Q: What does LAK on r2SCAN geometries give for an In atom (neighbours O at 2.09, 2.12, 2.17, 2.19, 2.35 and 2.46 Å; nearest metal Zn at 2.97 Å; 3.96 Å from the defect) at interstitial H (charge +1; as a hydroxyl; nearest metals Zn at 2.4 Å, Ga at 2.5 Å, Zn at 2.7 Å, Zn at 2.7 Å and Zn at 2.7 Å) in In-Ga-Zn oxide (amorphous, 1:1:4 metal atomic ratio) (remark: such values missed their lab check, which had only other elements; a learned potential made the glass; includes a lasting rearrangement of the glass)?
A: The nuclear quadrupole interaction constant C_Q(¹¹⁵In) is 279 MHz and the EFG asymmetry parameter η is 0.48.

Q: What does optB88-vdW//rev-vdW-DF2 give for the dissociation of Ru(TMM)(CO)* into Ru(CO)* and TMM* on Ru(10-11) (tmm: trimethylenemethane) (remark: the same calculation in rev-vdW-DF2 missed its lab check; no saddle was found on the path)?
A: The proposed-path barrier height above the adsorbed initial state is 0.66 eV.

Task: estimate the rev-vdW-DF2 result for an ordered monolayer of the thiol C11H24OS (R-SH → RS* + ½ H2, R = 11-hydroxyundecyl) on bare Cu(111) (3.64 molecules per nm², 1 per cell) (remark: not checked against measurements).
Answer: surface work function prior to functionalisation 5.07 eV

Q: What does RPBE give for the asymmetric 35.4° grain boundary (1 -4 1)/(-11 -4 5) (Σ27) in L12 Al3Lu (remark: not checked against measurements)?
A: The grain boundary energy is 0.84 J/m^2.

Q: What does rev-vdW-DF2 give for the reaction SiH3OCH(CH2N(CH3)2)(CH3)* → dmap* + SiH3* on Ni/Si-terminated NiSi(010) (axes b < a < c) (dmap: 1-dimethylamino-2-propoxide) (remark: this method missed its lab check; the saddle has no imaginary mode on a rigid slab; the barrier may be too low, as DFT didn't follow the whole path; it probably has a faster way to split)?
A: The E_TS − E_IS, with the adsorbed reactant as initial state is 0.01 eV and the transition-state energy relative to the gas-phase reactant is -1.61 eV.

Q: What does r2SCAN with half a core hole give for an O atom (neighbours Zn at 1.95 Å (which has 4 O), Zn at 2.00 Å (5 O), In at 2.08 Å (5 O), Zn at 2.39 Å (5 O)) in In-Ga-Zn oxide (amorphous, 3:1:2 metal atomic ratio) (melt-quench model no. 1, without defects, 1 eV smearing, energy calibration from the experimental ZnO peak position) (remark: not checked against measurements; a learned potential made the glass)?
A: The O K-edge absorption cross section at the 1st of 3 peaks is 0.96 Mb, the oxygen K-edge photoabsorption cross section at peak 2 of 3 is 0.94 Mb and the maximum cross-section of the 3rd of 3 peaks in the O K-edge absorption spectrum is 0.76 Mb.

Q: What does HSE06 ΔSCF on r2SCAN+rVV10 geometries give for an N atom (bonded to 2 C and Ti; one of 3 alike) of gaseous (cyclopentadienyl)tris(dimethylamido)titanium (TiCp(NMe2)3) (in the isolated-molecule limit)?
A: The N 1s CEBE (vs. vacuum, calibrated to one measured line) is 402.82 eV and the ΔBE(N 1s) vs. gas-phase NH3 (reference N bonded to 3 H) is -2.70 eV.

Q: What does r2SCAN+rVV10 give for the etch step (*Si)GeBr3 + HF(g) → *SiH + GeBr3F(g) (HF breaking the last Ge-Si back bond) on Si(111) with one H bonded to every outermost Si atom (surface unit cell of 1.15 nm²)?
A: The interatomic Ge-F distance in the activated complex (bond made by the reaction) is 1.98 Å, the interatomic Si-H distance in the activated complex (bond made by the reaction) is 1.71 Å, the fluorine-hydrogen distance in the transition-state geometry, for the bond that breaks is 1.34 Å, the germanium-silicon distance in the transition-state geometry, for the bond that breaks is 2.87 Å and the minimum possible magnitude of the TS imaginary frequency is 969 cm^-1.